DFT results

| Compound | Symmetry | System | Method | Volume [Å³/atom] |
|---|---|---|---|---|
| ordered Hf0.5Ti0.5Se2 | Cmmm, No. 65 | - | PET-MAD-S 1.6 (machine-learned potential) | 24.2 |
| ordered CdS0.25Te0.5Se0.25 | Pmm2, No. 25 | - | PBE+D3 | 30.6 |
| AuCoPtSn | F-43m, No. 216 | - | PBE | 16.7 |
| RuCrCN | P63mc | - | PBEsol | 8.9 |
| Sr2HfNbO6 | P4/mmm, No. 123 | - | r2SCAN | 13.6 |
| ordered Ge0.5Si0.5O2 | P21/c, No. 14 | uniaxial [001] strain of -0.75% | PBEsol | 8.6 |
| Fe5Co4Ni | R-3m, No. 166 | - | PBEsol | 11.0 |
| ordered Na0.5Li2.5P | P3m1, No. 156 | under biaxial strain of +2% in the (0001) plane | PET-OMAD-S (machine-learned potential) | 16.3 |